Zn4Mg2Se4TeS (Cm) by PBEsol -> Voigt–Reuss–Hill shear modulus 21.35 GPa, Young's modulus (Voigt–Reuss–Hill average) 56.80 GPa, ν_VRH 0.330, vL (polycrystal) 4.307 km/s, aggregate shear-wave velocity VS 2.168 km/s
Li2SrCaBi2 (P-3m1) by PET-MAD-S 1.6 (machine-learned potential) -> Voigt–Reuss–Hill shear modulus 24.66 GPa, Young's modulus (Voigt–Reuss–Hill average) 57.73 GPa, second-order elastic constant C11 72.47 GPa, second-order elastic constant C12 13.56 GPa, second-order elastic constant C13 14.73 GPa, second-order elastic constant C33 40.54 GPa
SrCoCu2O4 (P4/mmm) by SevenNet-l3i5 (machine-learned potential) -> Voigt–Reuss–Hill shear modulus 39.04 GPa, Young's modulus (Voigt–Reuss–Hill average) 101.7 GPa, second-order elastic constant C11 277.1 GPa, second-order elastic constant C12 128.5 GPa, second-order elastic constant C13 23.99 GPa, second-order elastic constant C33 72.96 GPa
Mg3HgS3Te (Pmm2) by PET-MAD-S 1.6 (machine-learned potential) -> Voigt–Reuss–Hill shear modulus 18.93 GPa, Young's modulus (Voigt–Reuss–Hill average) 50.64 GPa, ν_VRH 0.338, vL (polycrystal) 4.393 km/s, aggregate shear-wave velocity VS 2.174 km/s, Debye temperature from elastic constants 245.9 K
BaRh3B2 (P6/mmm) by SevenNet-0 (machine-learned potential) -> Voigt–Reuss–Hill shear modulus 54.17 GPa, Young's modulus (Voigt–Reuss–Hill average) 145.5 GPa, second-order elastic constant C11 215.4 GPa, second-order elastic constant C12 110.2 GPa, second-order elastic constant C13 124.0 GPa, second-order elastic constant C33 254.7 GPa
CaCuAl4Ge2 (R-3m) by PET-OMat-S (machine-learned potential) -> Voigt–Reuss–Hill shear modulus 39.36 GPa, Young's modulus (Voigt–Reuss–Hill average) 98.16 GPa, second-order elastic constant C11 126.7 GPa, second-order elastic constant C12 42.72 GPa, second-order elastic constant C13 34.18 GPa, second-order elastic constant C33 108.9 GPa
TiNbC2 (P-6m2) by PET-OMAD-S (machine-learned potential) -> Voigt–Reuss–Hill shear modulus 79.24 GPa, Young's modulus (Voigt–Reuss–Hill average) 211.4 GPa, ν_VRH 0.334
CoAl5 (Pmmm) by PET-OMat-S (machine-learned potential) -> Voigt–Reuss–Hill shear modulus 32.67 GPa, Young's modulus (Voigt–Reuss–Hill average) 88.57 GPa, ν_VRH 0.355, vL (polycrystal) 6.305 km/s, aggregate shear-wave velocity VS 2.987 km/s, Debye temperature from elastic constants 408.9 K
zinc blende AlAs (F-43m), pressure: 6 GPa by PBEsol -> Voigt–Reuss–Hill shear modulus 39.09 GPa, Young's modulus (Voigt–Reuss–Hill average) 103.4 GPa, second-order elastic constant C11 130.1 GPa, second-order elastic constant C12 80.20 GPa, second-order elastic constant C44 52.86 GPa; vs experiment: AlAs (F-43m) at ambient pressure: shear modulus = 42.4 GPa, Young's modulus = 116 GPa; AlAs (zinc blende, F-43m) at ambient pressure: C11 = 119.3 GPa (300 K), C12 = 57.2 GPa (300 K), C44 = 57.2 GPa (300 K)
CuAuCdSiTe4 (I-4) by N12 -> Voigt–Reuss–Hill shear modulus 20.33 GPa, Young's modulus (Voigt–Reuss–Hill average) 53.83 GPa, largest normal-mode wavenumber at the simulation cell's Brillouin-zone center 346.8 cm^-1, energy relative to the composition-weighted average of Cu2CdSiTe4 and Au2CdSiTe4 in their I-42m forms 0.232 meV per atom, ν_VRH 0.324, vL (polycrystal) 3.455 km/s
2H-CuGaO2 by PBEsol -> Voigt–Reuss–Hill shear modulus 62.00 GPa, Young's modulus (Voigt–Reuss–Hill average) 165.6 GPa, energy difference ΔE with respect to the R-3m phase 0.05 meV per atom, ν_VRH 0.335, vL (polycrystal) 6.317 km/s
thiogallate-type CdAl2S4 by PET-OMAD-S (machine-learned potential) -> Voigt–Reuss–Hill shear modulus 22.74 GPa, Young's modulus (Voigt–Reuss–Hill average) 57.50 GPa, second-order elastic constant C11 61.47 GPa, second-order elastic constant C12 28.10 GPa, second-order elastic constant C13 32.67 GPa, second-order elastic constant C33 55.70 GPa
MgZrCo (Cmcm) by EAM (force field) (remark: doubtful: it relaxed to a cell whose proportions differ from the given one's by over 8%) -> Voigt–Reuss–Hill shear modulus 37.39 GPa, Young's modulus (Voigt–Reuss–Hill average) 99.77 GPa, ν_VRH 0.334, vL (polycrystal) 5.276 km/s, aggregate shear-wave velocity VS 2.633 km/s, Debye temperature from elastic constants 336.2 K
Ba3Mg2Cu2P4 (P-3m1) by PET-MAD-S 1.6 (machine-learned potential) -> Voigt–Reuss–Hill shear modulus 37.53 GPa, Young's modulus (Voigt–Reuss–Hill average) 92.08 GPa, second-order elastic constant C11 104.6 GPa, second-order elastic constant C12 30.55 GPa, second-order elastic constant C13 33.99 GPa, second-order elastic constant C33 99.21 GPa
InSb2O4Br (P4/mmm) by MACE-MPA-0 (machine-learned potential) -> Voigt–Reuss–Hill shear modulus 34.89 GPa, Young's modulus (Voigt–Reuss–Hill average) 89.70 GPa, second-order elastic constant C11 173.0 GPa, second-order elastic constant C12 110.9 GPa, second-order elastic constant C13 26.14 GPa, second-order elastic constant C33 68.44 GPa
Cd2Zn3S3Te2 (R3m) by PET-OMAD-S (machine-learned potential) -> Voigt–Reuss–Hill shear modulus 20.55 GPa, Young's modulus (Voigt–Reuss–Hill average) 54.83 GPa, second-order elastic constant C11 79.71 GPa, second-order elastic constant C12 41.85 GPa, second-order elastic constant C13 36.56 GPa, second-order elastic constant C33 108.4 GPa